First-principles data

* amorphous oxide with a metal composition of In:Ga:Zn = 3:1:1, O atom (bonded to 3 In; 2.74 Å from the defect) at an O vacancy holding one H (charge -1; as H on metal; the missing O was bonded to 2 In and 2 Zn; nearest metals Zn at 1.7 Å, In at 1.9 Å, Zn at 2.2 Å, In at 2.4 Å and Zn at 3.3 Å): r²SCAN (remark: such values missed their lab check; a learned potential made the glass; it may ionize in a larger cell; metals trap two of the electrons, and in HSE06 such forms are almost never as stable as charge +1) ¹⁷O quadrupole coupling C_Q (eQV_zz/h) 4.72 MHz, η (EFG) 0.39